Simulation summary

formula & symmetry & case & theory & remark & result \\
\hline
SrScSb & P4/nmm, tetragonal & (100) surface plane, 4.5 Å thick film & r2SCAN+SOC & doubtful: it includes the strain energy of another functional's geometry & surface energy γ 0.78 J/m2 \\
BaLaAs & Fmmm & - & r2SCAN & - & computed bandgap 0.00 eV \\